Calculations on [PO(OH)3] in aqueous solution (singlet tetrahedral complex) with B3LYP-D4/C-PCM with no outer waters yield a bond length R(P–O_oxo) of 1.471 angstrom, a shortest P–OH bond length of 1.580 angstrom and a largest P–O(hydroxido) bond distance of 1.585 angstrom.